acid hydrolysis of the Si–N bond in the silicon nitride cluster model Si(NH2)(OH)2-N(SiH3)2 by H3O⁺ in aqueous solution (3 additional explicit water molecules, 1 M etchant, associative mechanism) was studied in ωB97M-V/C-PCM//B3LYP-D4 (remark: this method missed its lab check; in ωB97M-V/SMD it lies below a neighboring minimum, so is no barrier from that side), where its Gibbs energy of the second transition state relative to the separated reactants (H transfer, 25 °C) equals 6.7 kJ/mol. A N-site vacancy adjacent to a H interstitial defect (V_N–H_i) in aluminum nitride (lowest-energy configuration for each charge state) was studied in hybrid DFT (HSE06) (remark: not checked against measurements), where its change in formation energy at a hydrostatic volume change of -1.5% (charge 0) equals 28 meV, its change in formation energy at a hydrostatic volume change of +1.5% (charge 0) equals -36 meV, its change in formation energy at -2% biaxial strain in the (001) plane (charge 0) equals -10 meV, its change in formation energy at +2% biaxial strain in the (001) plane (charge 0) equals -82 meV, its change in formation energy at -1% strain under uniaxial stress along [100] in the most favourable orientation (charge 0) equals -3 meV and its change in formation energy at +1% strain under uniaxial stress along [100] in the most favourable orientation (charge 0) equals -16 meV. The reaction MoCl5 → MoCl4* + Cl* at a full inhibitor layer of trichloro(propyl)silane (bound by Si(nPr)Cl3 → SiC3H7* + 3 Cl*; 1.3 per nm²) on W (110), bare (in-plane cell area 1.48 nm²) was studied in optB88-vdW//r2SCAN+rVV10 (remark: not checked against measurements; other bonds change too; the inhibitors move aside, over an unknown barrier), where its reaction energy (from the separated reactants to the adsorbed products) equals -5.15 eV. Within PBE0-D3(BJ)//ωB97X-D3(BJ), the gas-phase dissociative ionization e⁻ + C6H5Br → C6H4Br (SMILES Brc1[c]cccc1) + H⁺ + 2 e⁻ (parent molecule: bromobenzene) is found to have a thermochemical threshold energy at 0 K of 18.35 eV. Within HSE06-D3//r2SCAN+rVV10, iPrOH adsorbed on bare Cu2O(111) (associative (non-dissociative) adsorption at 0.81 nm⁻²) is found to have an adsorption energy (negative if bound) of -1.51 eV. Within HSE06 on r2SCAN geometries, an O atom (bonded to 2 In and 2 Zn; 3.44 Å from the defect) at an O vacancy holding two H (charge 0; as two H on metals; the missing O was bonded to 3 In and 1 Zn; nearest metals In at 2.1 Å, In at 2.2 Å, Zn at 2.3 Å, In at 3.1 Å and In at 3.2 Å) in amorphous 10:1:1 indium-gallium-zinc oxide (remark: such values missed their lab check; a learned potential made the glass) is found to have a quadrupole coupling C_Q of ¹⁷O of 2.25 MHz. A surface Al atom (bonded to H and 3 O; 0.6 Å above the adsorbate-free surface's top heavy atom; one of 2 alike) beside reacted SiH2 (split into Si (on O) and 2 × H (on Al)) on bare, unpassivated (0001) surface of the α polymorph of Al2O3 (coverage 0.73 × 10¹⁴ cm⁻²) was studied in PBEsol ΔSCF on r2SCAN+rVV10 geometries (remark: its lab check passed, but had no case like this; other products may be lower), where its core-level Al 2p3/2 binding-energy shift (relative to the substrate's own line) equals -0.75 eV. Within HSE06 on r2SCAN geometries, a Ga atom (bonded to 4 O at 1.82 to 1.87 Å) in a-In-Ga-O (cation ratio In:Ga = 1:2) (defect-free, melt-quenched sample 1) (remark: such values missed their lab check; a learned potential made the glass) is found to have a quadrupole coupling C_Q of ⁷¹Ga of 18.0 MHz. Within r2SCAN-D4//ωB97X-D3(BJ), the gas-phase reaction HfI4 + Si(NH2)3 → HfI3 + SiI(NH2)3 (second reactant: a molecular model of a K centre, which is a threefold Si with an unpaired electron; surface modeled: silicon nitride) (remark: not checked against measurements; the saddle lies below the separated products; another of the model's groups binds in the highest saddle, which may lie too low; strong spin-orbit coupling is left out) is found to have an activation enthalpy at 298 K (from separated reactants, doublet path) of -74.0 kJ/mol. Within scalar-relativistic ωB97M-V, the isolated neutral Be–Hf diatomic system (state: lowest found, energy reference: free atoms) (remark: not checked against measurements; lacks spin-orbit coupling, which matters here) is found to have an interaction energy (2.2 Å apart) of -0.212 eV. Within HSE06 (relaxed in HSE06) + transition-state theory with r2SCAN prefactors, H_i in a-Ga-Zn-O (Ga:Zn = 2:1) (168-atom model no. 2) (remark: a learned potential made the glass; the activation energy is too high, to judge by measurements) is found to have a log10 of the defect's diffusivity in cm²/s (charge +1, at 100 °C) of -16.8, a log10 of the defect's diffusivity in cm²/s (charge +1, at 200 °C) of -13.6, a log10 of the defect's diffusivity in cm²/s (charge +1, at 300 °C) of -11.5 and a log10 of the defect's diffusivity in cm²/s (charge +1, at 400 °C) of -10.1. Si(SiH3)3-SiH3 in water (reactant, before attack at the bond written as a dash) was studied in B3LYP-D4/C-PCM, where its Si-Si distance (bond to the leaving group) equals 2.345 Å. GaN:B (8.33 cat%), layered hexagonal structure with the layers fixed flat (Ga44B4N48 SQS supercell, one configuration, coherent with wurtzite (0001) at -1% biaxial strain) was studied in DFT (LDA) (remark: not checked against measurements), where its energy relative to the wurtzite film equals 536.0 meV per formula unit. A C atom (bonded to 3 H and C) of intact adsorbed HNEtMe on bare NiAl(110) (coverage 1.08 per nm²) was studied in r2SCAN on r2SCAN+rVV10 geometries (remark: the hole is probably overscreened in this small cell; a charge-transfer final state, so the main line may lie higher), where its Bader charge of C (with the core hole, counting its charge) equals -1.15 e and its adsorbate's gain of Bader electrons with the core hole (which overstates the charge transfer) equals 0.47. Within PBEsol on r2SCAN geometries, Zn at the Ti position (Zn_Ti) in orthorhombic titanium disilicide (Fddd, no. 70) (rich limits from the elemental reference phases or the onset of spontaneous vacancy formation, neglecting secondary compound phases) (remark: not checked against measurements) is found to have a solution energy (Ti-rich, Zn from bulk Zn) of 3.58 eV and a solution energy (Si-rich, Zn from bulk Zn) of 1.57 eV. The reaction O-H* + Hf(OiPr)4 → O-Hf(OiPr)3* + iPrOH (Hf(OiPr)4 = tetraisopropoxohafnium) on β-Si3N4(0001) with surface group densities of 6.0 nm⁻² (OH) and 6.0 nm⁻² (NH) (at a gas pressure of 10 Pa, in a 1.50 nm² simulation cell) was studied in transition-state theory on r2SCAN+rVV10 (remark: this method missed its lab check on sticking probabilities; the slab has a lower form), where its log10 of the net rate per site in s⁻¹, ignoring competing reactions (150 °C) equals 4.1, its log10 of the net rate per site in s⁻¹, ignoring competing reactions (250 °C) equals 4.1, its log10 of the net rate per site in s⁻¹, ignoring competing reactions (350 °C) equals 4.0 and its log10 of the net rate per site in s⁻¹, ignoring competing reactions (450 °C) equals 3.8. Within B2GP-PLYP-D3(BJ)//ωB97X-D3(BJ), the loss of H⁻ from CHFCl on gas-phase electron attachment to leave neutral CFCl (remark: not checked against measurements) is found to have a thermochemical threshold energy at 0 K of 2.77 eV. Within transition-state theory on optB88-vdW//r2SCAN+rVV10, the reaction [C2H3O2]* + Mo(NMe2)4 → NMe2* + [C2H3O2]Mo(NMe2)3 (Mo(NMe2)4 = tetrakis(dimethylamido)molybdenum) at a full inhibitor layer of acetic acid (bound by AcOH + OH* → C2H3O2* + H2O; 3.4 per nm²) on a-SiO2 with a surface OH coverage of 4.1 per nm² (at a gas pressure of 10 Pa, in a 1.45 nm² simulation cell) (remark: not checked against measurements; one patch of a glass that a learned potential made; the slab has a lower form; with estimated vibrations) is found to have a log10 of the rate constant of desorption of the gaseous product in s⁻¹ (250 °C) of 10.3. the H2O/2OH defect from one additional water molecule in reduced-density a-InGaZnO4 (5.24 g/cm³) (at a site beside a void where it rests at charge 0 as two hydroxyls, with O bonded to Zn at 2.04 Å, In at 2.15 Å, In at 2.61 Å, and O bonded to Zn at 1.90 Å, Zn at 2.00 Å) was studied in DFT (r2SCAN) (remark: a learned potential made the glass; not checked against measurements, and a related check on crystals missed; one site in one model), where its energy as two hydroxyls less that as the whole molecule equals -0.39 eV. Within r2SCAN+rVV10, silicon-doped HfO2, monoclinic P21/c polymorph, 6.25% cation-site doping (epitaxial constraint: polar phase (111), biaxial strain +1%, orientation of lowest energy for this phase, 1 SQS, Hf30Si2O64) (remark: the monoclinic phase is strongly distorted) is found to have a mean Bader charge of Si of 3.31 e, a mean Bader charge of Hf of 2.73 e and a mean Bader charge of O of -1.39 e. interstitial H in amorphous Ga2O3 (180-atom sample no. 1, Fermi level at the conduction band minimum, against ½H2) was studied in DD-PBE0 (remark: a learned potential made the glass; the activation energy is too high, to judge by measurements), where its lowest formation energy plus long-range migration barrier (charge +1) equals 1.83 eV. Within DD-r2SCAN, Pt at the Si position (Pt_Si) in zincblende SiGe (F-43m, no. 216) (ordered alloy, total magnetic moment 2 μB for q = 0 and 1 μB for q = -1) (remark: the same atoms are lower as another defect; the spin is unsure; such values missed their lab check) is found to have a relaxation energy (charge 0, from the geometry of charge -1) of 0.16 eV, a Huang Rhys factor (charge 0, from the geometry of charge -1) of 13, an effective phonon energy (charge 0, along the 0/-1 configuration coordinate) of 13 meV, a relaxation energy (charge -1, from the geometry of charge 0) of 0.10 eV, a Huang Rhys factor (charge -1, from the geometry of charge 0) of 9.1 and an effective phonon energy (charge -1, along the 0/-1 configuration coordinate) of 11 meV. the gas-phase formation of SiCl3I and AlClI2 from SiCl4 and AlI3 via ligand exchange was studied in ωB97X-D3(BJ), where its activation entropy at 298 K and 1 bar (from separated reactants, singlet path) equals -171.0 J/(mol K) and its zero-point contribution to the activation enthalpy (from separated reactants, singlet path) equals 1.2 kJ/mol. the surface reaction Ir(CH2CHCH2)(CO)_ads → Ir(CO)_ads + CH2CHCH2_ads over Ir(111) was studied in rev-vdW-DF2 (remark: this method puts whole depositions too far uphill), where its reaction energy (each species adsorbed separately) equals 0.28 eV.